Simulation summary

r²SCAN run on zinc blende ZnS finished: energy required to separate the solid into free neutral atoms = 3.18 eV per atom [measured: cohesive energy 3.17 eV per atom (sphalerite)]
HSEsol run on spinel Co3S4 (remark: in its own antiferromagnetic order) finished: net magnetization = 0.00 μB/atom